At the r2SCAN meta-GGA level, delafossite palladium cobaltate (R-3m) shows a shear modulus of 97 GPa and a Young's modulus of 255 GPa.
At the linear response in PBEsol level, RaThHg2Pb2 (P-6m2) shows an electron-phonon coupling λ of 0.09.
At the r2SCANh level, Na2InSbS4 (R-3m) shows a volume of 21.8 Å³ per atom.
According to r2SCAN meta-GGA, Rb4CaP (P-3m1) has a shear modulus of 2 GPa and a Young's modulus of 5 GPa.
According to r2SCAN+rVV10, PbTe2 (I4/mcm) has a shear modulus of 18 GPa and a Young's modulus of 46 GPa.
At the r2SCAN+rVV10 level, the (100) surface of Hg3Se2S (C2) shows an ionization energy of 5.68 eV.
At the r2SCAN+U level, Cu4Co3GaO8 (R-3m) shows a magnetic moment of 0.00 μB per atom.
At the DFT (PBEsol) level, TaB2 (tantalum diboride) (R-3m) shows a density of 12.14 g/cm³ and a states at Fermi level of 0.23 per eV per atom. When TaB2 (P6/mmm) is measured, the density is 12.38 g/cm³.
According to phonons alone in r2SCAN, at 300 K, Ti3VMoC5 (R3m) has a mean free path of electrons at 300 K in r2SCAN of 3.6 nm.
According to r2SCAN+U, ScMo3O7(OH) (P63mc) has a formation energy of -2.15 eV per atom.
At the r2SCAN meta-GGA level, Ba6HfO8 (Fm-3m) shows a bulk modulus of 81 GPa.
At the Boltzmann equation in r2SCAN level, Li6C3Cl2 (Pbca) shows a share of the lattice thermal conductivity that is tunnelling between modes at 300 K by the Boltzmann equation in r2SCAN of 35.79 %, a ratio of the best direction's lattice thermal conductivity to the worst's at 300 K by the Boltzmann equation in r2SCAN of 1.20, a lattice thermal conductivity in its worst direction at 300 K by the Boltzmann equation in r2SCAN of 1.59 W/(m K), a mean width of the phonons, as a share of their frequency, at 300 K by the Boltzmann equation in r2SCAN of 5.58 % and a mean lattice thermal conductivity in r2SCAN at 300 K of 1.8 W/(m K).
According to r2SCAN+U, a (100)-oriented surface of Y2NiGeO6 (P21/c) has a surface energy of 1.57 J/m².
At the r2SCAN meta-GGA level, a (001)-oriented surface of TlPO3 (thallium metaphosphate) (P212121) shows a surface energy of 0.14 J/m².
At the DD-r2SCANH with spin-orbit coupling level, Cs3KHf2O6 (P-1) shows a calculated band gap of 6.91 eV.
According to r2SCAN meta-GGA, HoRuGe (Pnma) has a bulk modulus of 136 GPa.
According to HSE06 hybrid DFT, Bi3NbO7 (P21) has a magnetic moment of 0.00 μB per atom.
According to r2SCAN+rVV10, a (010)-oriented surface of Hg3Te2I2 (Cmm2) has a surface energy of 0.32 J/m².
According to r2SCAN meta-GGA, HgCd2ZnSb4 (P21) has a shear modulus of 22 GPa and a Young's modulus of 58 GPa.
At the r2SCAN meta-GGA level, Zr4Nb4Ni (Cmcm) shows a volume of 19.2 Å³ per atom.
According to r2SCAN meta-GGA, Be2B2O5 (Cm) has a bulk modulus of 196 GPa.
At the r2SCAN meta-GGA level, LaSiP2F (Pca21) shows a formation energy of -1.80 eV per atom.
According to HSE06 hybrid DFT, pyrochlore Sc2Si2O7 (Fd-3m) has a calculated band gap of 5.70 eV.
At the DFT (PBEsol) level, Ti3Bi (R-3c) shows a bulk modulus of 114 GPa.
According to r2SCAN+DMFT at 600 K with a fixed double counting, paramagnetic, with an assumed rate for phonons, Ti4V4Fe15Si9 (F-43m) (double counting: fixed, bands: r2scan, kelvin: 600) has a resistivity at 600 K by DMFT of 232 μΩ cm.
At the HSE06 hybrid DFT level, LuTaO4 (lutetium tantalate) (P2/c) shows a calculated least direct gap of 6.16 eV, a density of 9.39 g/cm³ and an energy above competing phases of -60 meV/atom. When LuTaO4 (phase not stated) is measured, the density is 9.75 g/cm³.
At the DFT (PBEsol) level, W3Ge2 (I4/mmm) shows a bulk modulus of 233 GPa.
According to r2SCAN meta-GGA, ThCuPSe (P3m1) has a volume of 23.3 Å³ per atom.
At the Boltzmann equation in PET-MAD, on a structure that the potential relaxed and DFT didn't level, RuBe4Si (F-43m) (temperature: 300) (remark: without scattering by electrons) shows a mean lattice thermal conductivity at 300 K by the Boltzmann equation in a learned potential of 19.56 W/(m K), a lattice thermal conductivity in its best direction at 300 K by the Boltzmann equation in a learned potential of 19.56 W/(m K), a lattice thermal conductivity in its worst direction at 300 K by the Boltzmann equation in a learned potential of 19.56 W/(m K), a ratio of the best direction's lattice thermal conductivity to the worst's at 300 K by the Boltzmann equation in a learned potential of 1.00, a mean lattice thermal conductivity with one isotope of each element at 300 K by the Boltzmann equation in a learned potential of 20.37 W/(m K) and a lattice thermal conductivity along a at 300 K by the Boltzmann equation in a learned potential of 19.56 W/(m K).
According to r2SCAN+U, Na5NiO4 (Pbca) has a bulk modulus of 59 GPa.
At the AMSET without the carriers' screening of phonons (r2SCAN's bands fitted to HSE06's, with spin-orbit coupling) level, NaAlTe3 (Pnma) (temperature: 600, bands: hse06, carriers: electrons, doping: 19) shows a Seebeck coefficient with 10¹⁹ electrons per cm³ at 600 K by AMSET of -428 μV/K, a peak power factor with electrons at 600 K by AMSET of 12.3 μW/(cm K²), a peak power factor with electrons at 600 K by AMSET along the best axis of 38.9 μW/(cm K²), a ratio of the best axis's peak power factor with electrons at 600 K by AMSET to the worst axis's at that doping of 134.6 and a peak figure of merit with electrons at 600 K for an assumed lattice of 0.47.
According to r2SCAN meta-GGA, Ti3Ru3AsP2 (P3) has a calculated band gap of 0.00 eV.